Simulation summary

[DFT (r2SCAN)] 6R-CaSi2 in R-3m, La substituting for Ca, 1 in 8: substitutional energy = -0.29 eV
[SevenNet-l3i5+D3(BJ) (machine-learned potential)] AlOCl in Pmmn, P substituting for O, 1 in 8 (remark: doubtful: it relaxed to a cell whose proportions differ from the given one's by over 8%): substitutional energy = 7.79 eV
[DFT (PBE)] Al2In3P4As in Cm, No. 8, Pb incorporated on the In sublattice (Pb_In) (site 2 of 3), substitution level 1/9 (remark: doubtful: it includes the strain energy of another functional's geometry): substitutional energy = 1.47 eV
[DFT (PBEsol)] Ru4Ge3Si in R3, No. 146, Bi incorporated on the Si sublattice (Bi_Si), substitution level 1/4: substitutional energy = 3.13 eV
[MACE-MPA-0+D3(BJ) (machine-learned potential)] Mo4S3Se5 in P3m1, N substituting for S (site 1 of 3), 1 in 9: substitutional energy = 2.20 eV
[DFT (r2SCAN)] NbTaY2O8 in C2, No. 5, Zr incorporated on the Y sublattice (Zr_Y) (site 2 of 2), substitution level 1/4 (remark: doubtful: it includes the strain energy of another functional's geometry): substitutional energy = 1.98 eV
[DFT (PBE)] Sn2SSe3 in P3m1, No. 156, Nb incorporated on the Sn sublattice (Nb_Sn) (next to 6 Se), substitution level 1/8 (remark: doubtful: it includes the strain energy of another functional's geometry): substitutional energy = -1.01 eV
[DFT (PBE)] PtTe in R-3m, Bi substituting for Pt, 1 in 14 (remark: doubtful: it includes the strain energy of another functional's geometry): substitutional energy = 1.20 eV
[PET-OMat-S+D3(BJ) (machine-learned potential)] Al6P4AsSb in Cm, No. 8, Se incorporated on the P sublattice (Se_P) (site 2 of 4), substitution level 1/12: substitutional energy = -0.01 eV
[MACE-MPA-0 (machine-learned potential)] TaNbTiSi6 in P2, In substituting for Si (next to 1 Nb, 5 Si, 1 Ta and 3 Ti), 1 in 24: substitutional energy = 2.14 eV
[SevenNet-0 (machine-learned potential)] TiTaAl6 in P4/mmm, Ga substituting for Al (next to 8 Al and 4 Ta), 1 in 24: substitutional energy = 0.18 eV
[r²SCAN+D3(BJ)] Ta2SrBaO6 in P4/mmm, No. 123, N incorporated on the O sublattice (N_O) (site 1 of 3), substitution level 1/24 (remark: doubtful): substitutional energy = 1.75 eV
[r²SCAN+rVV10] NbTi3Si2Ge2 in Pm, Cu substituting for Si (site 1 of 2), 1 in 8: substitutional energy = 0.74 eV
[DFT (PBEsol)] AlScCu2O4 in P-3m1, No. 164, N incorporated on the O sublattice (N_O) (next to 1 Cu), substitution level 1/16: substitutional energy = 4.65 eV
[DFT-LDA] diamond cubic Si in Fd-3m, No. 227, Sn on a lattice site (Sn_Si), substitution level 1/54 (remark: doubtful: it includes the strain energy of another functional's geometry): substitutional energy = 0.62 eV
[MACE-MPA-0 (machine-learned potential)] pyrargyrite (Ag3SbS3) in R3c, Si substituting for Sb, 1 in 4: substitutional energy = 0.11 eV
[DFT (r2SCAN)] AlGa5P6 in C222, No. 21, Si incorporated on the P sublattice (Si_P) (next to 4 Ga), substitution level 1/12: substitutional energy = 2.04 eV
[r²SCAN+rVV10] WTaS2Se2 in P3m1, No. 156, Br incorporated on the Se sublattice (Br_Se) (next to 3 W), substitution level 1/8: substitutional energy = 0.82 eV
[PET-MAD-S 1.6 (machine-learned potential)] BaZn2P2 in I4/mmm, As substituting for P, 1 in 10: substitutional energy = 0.07 eV
[r²SCAN+rVV10] CoNi3Si8 in P4/mmm, Fe substituting for Ni (site 2 of 2), 1 in 12 (remark: doubtful: it includes the strain energy of another functional's geometry): substitutional energy = -0.15 eV
[DFT (PBEsol)] LaRh3B in Pm-3m, N substituting for B, 1 in 8: substitutional energy = 1.53 eV
[r²SCAN+rVV10] Ga2In6PAs7 in Pm, No. 6, Mg incorporated on the Ga sublattice (Mg_Ga) (next to 3 As and 1 P), substitution level 1/4: substitutional energy = 0.21 eV
[DFT (PBE)] Mg2SSe in I-4m2, P substituting for S, 1 in 8: substitutional energy = 3.26 eV
[PET-OMAD-S (machine-learned potential)] AlNbHfC in P-3m1, No. 164, B incorporated on the C sublattice (B_C) (next to 6 Nb), substitution level 1/8: substitutional energy = 0.33 eV
[DFT (r2SCAN)] SnGe7Si2 in Cm, No. 8, As incorporated on the Ge sublattice (As_Ge) (site 4 of 7), substitution level 1/21: substitutional energy = 0.67 eV
[MACE-MPA-0 (machine-learned potential)] Hf4Al3 in Cmmm, Cd substituting for Al, 1 in 12: substitutional energy = 0.99 eV
[PET-OMat-S+D3(BJ) (machine-learned potential)] CsK3Br4 in Im-3m, Te substituting for Br, 1 in 16: substitutional energy = 3.19 eV
[SevenNet-0 (machine-learned potential)] A15 GaNb3 in Pm-3n, No. 223, Al incorporated on the Ga sublattice (Al_Ga), substitution level 1/8: substitutional energy = -0.04 eV
[DFT (r2SCAN)] NbZr2C2N in P-3m1, No. 164, Mo incorporated on the Nb sublattice (Mo_Nb), substitution level 1/4: substitutional energy = 1.41 eV
[DFT-LDA] Al2BiLuO6 in R3, No. 146, Sn incorporated on the Bi sublattice (Sn_Bi), substitution level 1/4 (remark: doubtful: it includes the strain energy of another functional's geometry): substitutional energy = 0.43 eV
[MACE-MPA-0 (machine-learned potential)] TiGeSi in F222, No. 22, Sn incorporated on the Si sublattice (Sn_Si), substitution level 1/12: substitutional energy = 0.91 eV
[AM05] willemite-II Si3N4, Ga incorporated on the Si sublattice (Ga_Si), substitution level 1/12 (remark: doubtful: it includes the strain energy of another functional's geometry): substitutional energy = 2.97 eV